Computed values

Q: What does DFT-PBEsol give for tetragonal ruthenium oxide(1 0 0) surface (space group P42/mnm) (6.7 Å film)?
A: The work function is 5.65 eV.
Measurements on RuO2 (P42/mnm) find a work function of 4.9 eV.

Task: estimate the PET-OMat-S+D3(BJ) (machine-learned potential) result for rhombohedral RbLaSe2 (space group R-3m).
Answer: energy of formation -1.82 eV per atom

Task: estimate the DFT-PBEsol result for a neutral strontium vacancy in hexagonal SrCaNI (space group P-6m2) (32-atom cell, from the pure elements).
Answer: defect formation energy 4.78 eV

Task: estimate the r²SCAN+SOC result for germanium on the phosphorus site in trigonal In2PSb (space group P3m1) (1 in 9).
Answer: density of states within about 0.4 eV of the Fermi level 0.127 states/eV per atom

Q: What does DFT-PBEsol give for the (10-10) surface of Sc4Ni2ZnGa (space group R-3m) (5.3 Å film)?
A: The work function is 3.51 eV.

Q: What does RS-DDH give for tetragonal Ca2SeTe (space group P4/mmm)?
A: The computed widest gap near the Fermi level is 2.860 eV and the computed gap between filled and empty levels is 2.860 eV.

Task: estimate the DFT-PBEsol result for Bi8S9O3 (space group P1) (remark: doubtful: the cell and its end members may not have kept one structure).
Answer: energy of mixing from Bi2O3 and Bi2S3 in the P31c structure 18.44 meV/atom

Q: What does DFT-HSE06 give for selenium on the oxygen site (site 2 of 3) in monoclinic Bi2Ge2O7 (space group C2/m) (1 in 21)?
A: The computed widest gap near the Fermi level is 3.083 eV and the computed gap between filled and empty levels is 3.083 eV.

Q: What does r²SCAN+SOC give for tetragonal Nb3Au(1 1 0) surface (space group P4/mmm) (4.8 Å film) (remark: doubtful: it includes the strain energy of another functional's geometry)?
A: The surface energy is 1.96 J/m².

Q: What does DFT-PBEsol give for tetragonal Au2Cu(0 0 1) surface (space group I4/mmm) (11.4 Å film) (remark: doubtful)?
A: The density of states within about 0.2 eV of the Fermi level is 0.264 states/eV per atom.

Q: What does DFT-r2SCAN give for C substituting for N (site 2 of 2) in Hf4InN3 (space group P63/mmc) (1 in 18)?
A: The substitution energy is 0.93 eV.

Q: What does DFT-PBEsol give for monoclinic Ba3MoO6(0 1 0) surface (space group C2/m) (9.1 Å film) (remark: doubtful: the cells may differ in a second way, such as a distortion that only some of them made, so their differences needn't come from the stated change)?
A: The surface energy is 0.81 J/m².

Q: What does DFT-PBEsol give for the (11-20) surface of RuB (space group P-6m2) (5.7 Å film)?
A: The density of states within about 0.2 eV of the Fermi level is 0.634 states/eV per atom.

Q: What does DFT-r2SCAN give for a neutral arsenic vacancy (site 3 of 4) in trigonal GaAl5As4Sb2 (space group P3m1) (48-atom cell, from the pure elements)?
A: The defect formation energy is 4.42 eV.

Q: What does HSE12 give for orthorhombic disodium acetylide(0 1 0) surface (space group Immm) (16.2 Å film)?
A: The computed smallest direct gap is 4.811 eV.

Q: What does DFT-HSE06 give for orthorhombic GdRhSi(1 1 0) surface (space group Pnma) (3.7 Å film)?
A: The work function is 3.30 eV.

Task: estimate the DFT-r2SCAN result for monoclinic Ca3Cu2Al7(1 0 0) surface (space group C2/m) (9.0 Å film).
Answer: computed band gap 0.00 eV

Q: What does DFT-r2SCAN give for triclinic Ti5Nb2C6N (space group P1)?
A: The lattice constant a is 3.085 Å, the lattice constant b is 6.892 Å and the lattice constant c is 7.562 Å.

Task: estimate the DFT-r2SCAN result for rhombohedral W3Mo2(0001) surface (space group R-3m) (13.6 Å film).
Answer: surface energy 3.72 J/m²

Q: What does DFT-r2SCAN give for Co substituting for W in SrWO4 (space group C2/c) (1 in 4)?
A: The net spin moment of the cell is 3 μB and the largest spin moment on one atom is 1.660 μB.

Task: estimate the DFT (LDA) result for the (10-10) surface of Cs2PbF6 (space group P-3m1) (11.1 Å film).
Answer: electron affinity 3.75 eV

Q: What does DFT (LDA) give for rhombohedral Zn2STe(11-20) surface (space group R3m) (4.0 Å film) (remark: doubtful: it includes the strain energy of another functional's geometry)?
A: The surface energy is 0.33 J/m².

Q: What does DFT-PBEsol give for chlorine on the tellurium site (site 1 of 2) in tetragonal La4AsTe3 (space group I4/mmm) (16.7% Cl)?
A: The density of states within about 0.4 eV of the Fermi level is 0.617 states/eV per atom.

Task: estimate the MS0 result for a neutral interstitial oxygen atom in triclinic Y6RuI10 (space group P-1) (34-atom cell, from the pure elements) (remark: doubtful: it includes the strain energy of another functional's geometry).
Answer: defect formation energy -5.11 eV

Task: estimate the DFT-HSE06 result for rhombohedral MgHf2C (space group R3m).
Answer: density of states within about 0.2 eV of the Fermi level 0.439 states/eV per atom and mean Fermi velocity 4.777 10⁵ m/s

Task: estimate the HSE12s+SOC result for PdAgF4 (space group C2/c).
Answer: density of states within about 0.4 eV of the Fermi level 0.303 states/eV per atom

Task: estimate the DD-RSH-CAM result for ZrTiGe2O8 (space group Cm).
Answer: computed widest gap near the Fermi level 5.985 eV and computed gap between filled and empty levels 5.985 eV

Task: estimate the DFT-PBEsol result for a neutral cobalt vacancy (site 1 of 2) in tetragonal Ti5Co4Pd (space group P4/mmm) (40-atom cell).
Answer: spin polarisation near the Fermi level 6.84 % and largest spin moment on one atom 0.772 μB

Q: What does DFT-r2SCAN give for hafnium on the uranium site in cubic UAgCu4 (space group F-43m) (1 in 4) (remark: not the ground state; doubtful: the cells may be in different spin or electronic states, so their differences needn't come from the stated change)?
A: The density of states within about 0.4 eV of the Fermi level is 0.672 states/eV per atom, the spin polarisation near the Fermi level is 34.90 %, the net spin moment of the cell is 7.027 μB and the largest spin moment on one atom is 2.092 μB.

Q: What does DFT-r2SCAN give for tetragonal IrPd8 (space group I4/mmm)?
A: The volume is 14.9 Å³ per atom.

Q: What does DFT-HSE06 give for a neutral calcium vacancy in hexagonal C3S (space group P63mc) (36-atom cell) (remark: doubtful)?
A: The computed widest gap near the Fermi level is 2.598 eV, the computed gap between filled and empty levels is 1.556 eV and the net spin moment of the cell is 2 μB.

Q: What does MS-PBEl give for a neutral platinum vacancy (next to 2 Ge and 10 Pt) in monoclinic Pt5Ge (space group C2/m) (36-atom cell, Pt-rich) (remark: doubtful: it includes the strain energy of another functional's geometry)?
A: The defect formation energy is 0.90 eV.